When ScGa2AlN4 [P-42m] (+0.5% biaxial strain in the (001) plane) is calculated with GGA-PBE, the CBM effective mass is 0.28 m_0.
When Ta₂O₄S [C2/m] (at a pressure of 6 GPa) is calculated with GGA-PBE, the V/N is 19.8 Å3/atom.
When Ba₁₀InAl₁₀Bi [Pmm2] (ε_biax = +2.4% in the (001) plane) is calculated with SevenNet-l3i5 (machine-learned potential), the E(ε) − E(0) is 4.882 meV/atom and the half-trace of the in-plane stress tensor (compression negative) is 0.982 GPa.
When Pb₂Hf₂P₃Cl₃ [P6̄m2] is calculated with GGA-PBE, the V/N is 23.1 Å3/atom.
We ran GGA-PBE on Cd5Ge3H [I4/mcm] and found that its DOS within ~0.4 eV of EF is 0.339 states/eV per atom.
When NiAgCu₂ [R3̄m] is calculated with EAM (force field), the V/N is 13.4 Å3/atom.
We ran WC on EuBi₃ [P4/mmm] (ε_biax = +1.5% in the (001) plane) and found that its net spin moment is 0.00 μB per atom.
When KYS₂ [R3̄m] (ε_biax = -3% in the (0001) plane) is calculated with PET-OMat-S (machine-learned potential), the E(ε) − E(0) is 15.51 meV/atom and the half-trace of the in-plane stress tensor (compression negative) is -3.267 GPa.
When Ga₂AlPAs₂ [Imm2] is calculated with BLYP+D3, the CBM effective mass is 0.07 m_0.
When ordered RuGe₀.₂₅Sn₀.₇₅ [R3] is calculated with GGA-PBE, the ΔEf is -0.05 eV/atom.
We ran GLLB-SC on Cd₃SeTe₂ [I4̄m2] (at a pressure of 1.5 GPa) and found that its calculated Eg^dir is 1.379 eV.
We ran r²SCAN on CsCl-type nickel monoaluminide and found that its bulk modulus B is 176 GPa. Experiment gives NiAl (Pm-3m) a bulk modulus of 166 GPa.
We ran GGA-PBEsol on InGa3N2As2 [Pm] (+1.5% biaxial strain in the (001) plane) and found that its lattice parameter a is 6.161 angstrom, its unit cell dimension b is 3.633 angstrom, its lattice parameter c is 6.327 angstrom, its crystal density is 5.885 g cm⁻³, its avg. NN distance rNN is 2.140 angstrom and its minimum distance from Ga to its nearest neighbors is 1.986 angstrom.
When 6H-zinc monosulfide (uniaxially strained by -4.5% along [0001]) is calculated with GGA-PBE, the lowest zone-centre optic mode frequency (negative when imaginary) is 41.41 1/cm and the mean clamped-ion dielectric constant is 5.949. In the lab, unstrained ZnS (ZnS type) shows an electronic permittivity of 5.07.
When calcite-type nickelous carbonate (ε_biax = -0.5% in the (0001) plane) is calculated with SevenNet-0 (machine-learned potential), the E(ε) − E(0) is 0.404 meV/atom and the half-trace of the in-plane stress tensor (compression negative) is -1.397 GPa.
When GaAl₂ [P3̄m1] (ε_biax = -2.4% in the (0001) plane) is calculated with r²SCAN (remark: doubtful: the k-mesh, or the interpolation on it, may be too coarse), the V/N is 15.8 Å3/atom.